Calculated properties

formula & space group & method & states at the Fermi level [per eV per atom] \\
\hline
Ca2Pt3GaGe4 & P-4m2 & r2SCAN meta-GGA & 0.39 \\
Zr₆RhSn₂ & P-62m & r2SCAN meta-GGA & 0.92 \\
Zr₂Co₂Si & Cmmm & r2SCAN meta-GGA & 0.75 \\
Zr4Zn2S & C2/m & r2SCAN meta-GGA & 0.87 \\
BaCd₂SbP & P3m1 & r²SCAN+rVV10 & 0.005 \\
Co4RhIr & F-43m & r2SCAN meta-GGA & 0.61 \\
CrSi₄P₄ & P1 & r2SCAN meta-GGA & 0.21 \\
Sc8Ni2Al & C2/m & r2SCAN meta-GGA & 0.81 \\